Simulation summary

Formula	Space group	Method	Result
C16H10Br2F4N2	P-1	r²SCAN+rVV10	me* (16° from [1−1−1]) 4.5 m_0; me* (30° from [111]) 10 m_0; me* (2° from [1−11]) 26 m_0
ThPu2O6	P-3m1	r2SCAN	mn* parallel to the (001) plane 3.8 m_0
Ti2O2(PO4)	C2/m	r²SCAN+U	electron effective mass me* along the c direction 0.95 m_0; electron effective mass perpendicular to the bc plane 4.8 m_0; b-axis electron effective mass 8.9 m_0
Ag2SbBr5	Cm	r²SCAN+rVV10	b-axis electron effective mass 0.37 m_0; me* (3° from [10−1]) 0.55 m_0; effective mass of electrons at an angle of 22° to the normal of the ab plane 3.5 m_0
C11H18N2O2	P-1	r²SCAN+rVV10	electron effective mass along the a axis 9.2 m_0; effective mass of electrons at an angle of 3° to the crystallographic c axis 48 m_0
Ba3Cr2MoO9	P63/mmc	r²SCAN+U	mn* parallel to the (001) plane 1.5 m_0
BaInAsO	Pmc21	r²SCAN+rVV10	electron effective mass along the a axis 0.12 m_0; b-axis electron effective mass 0.41 m_0; electron effective mass me* along the c direction 0.66 m_0
InHCl	I4/mmm	r²SCAN+rVV10	mn* parallel to the (001) plane 0.49 m_0; electron effective mass me* along the c direction 3.9 m_0